When Sr(SH)Cl in C2/m, #12 is calculated with r²SCAN+rVV10, the computed 1L band gap is 4.90 eV.
We ran r²SCAN+rVV10 on Sr4InN in Cmcm, #63 and found that its computed 1L band gap is 0.00 eV.
When Ga2VBr2Cl6 in P-3, #147 is calculated with HSE06, the computed 1L band gap is 4.15 eV.
We ran r²SCAN+rVV10 on ScPSe2S2 in P-1, #2 and found that its computed 1L band gap is 1.90 eV.
When SrCaI2Br2 in C2/m is calculated with HSE06, the computed 1L band gap is 5.48 eV.
When ScHBrCl in P63mc is calculated with HSE06, the computed 1L band gap is 4.29 eV.
When HfSeS in P21/m, #11 is calculated with HSE06, the computed 1L band gap is 1.59 eV.
When Li2TeO3 in C2/c, #15 is calculated with r²SCAN+rVV10, the computed 1L band gap is 4.47 eV, the computed minimum direct band gap of the monolayer is 4.71 eV and the computed SOC-included band gap E_g of the monolayer is 4.45 eV.
We ran HSE06 on CoAl2Se4 in R-3m and found that its computed 1L band gap is 2.09 eV.
We ran HSE06 on BaGeF4 in P4/nmm and found that its computed 1L band gap is 5.69 eV.
When AsS2 in C2/m, #12 is calculated with HSE06, the computed 1L band gap is 1.86 eV.
When CoSb2F12 in P-1, #2 is calculated with HSE06, the computed 1L band gap is 4.85 eV.
We ran r²SCAN+rVV10 on Cu2SbTe2 in P63/mmc, #194 and found that its computed 1L band gap is 0.00 eV.
We ran r²SCAN+rVV10 on Sr2Cu3 in P-3m1 and found that its computed 1L band gap is 0.00 eV.
When TcO3F in P21/c is calculated with r²SCAN+rVV10, the computed 1L band gap is 3.05 eV and the computed minimum direct band gap of the monolayer is 3.08 eV.
When ZrTiSe4 in P2/m, #10 is calculated with HSE06, the computed 1L band gap is 0.56 eV.
We ran HSE06 on AuGaI2Br2 in P1, #1 and found that its computed 1L band gap is 3.95 eV.
We ran HSE06 on AgGaP2Se6 in P-31c, #163 and found that its computed 1L band gap is 1.86 eV.
When PtTeSe in P21/m, #11 is calculated with r²SCAN+rVV10, the computed 1L band gap is 1.02 eV, the computed minimum direct band gap of the monolayer is 1.41 eV and the computed SOC-included band gap E_g of the monolayer is 0.77 eV.
We ran HSE06 on V3SBr4Cl3 in Cm, #8 and found that its computed 1L band gap is 2.50 eV.
When Sb2AsSe2 in C2/m, #12 is calculated with r²SCAN+rVV10, the computed 1L band gap is 0.85 eV, the computed minimum direct band gap of the monolayer is 1.01 eV and the computed SOC-included band gap E_g of the monolayer is 0.80 eV.
When InSiTe3 in C2/m, #12 is calculated with HSE06, the computed 1L band gap is 1.47 eV.
We ran r²SCAN+rVV10 on YSe3 in Cmcm, #63 and found that its computed 1L band gap is 0.00 eV.
We ran HSE06 on In(SeH)Se in Pc, #7 and found that its computed 1L band gap is 1.89 eV.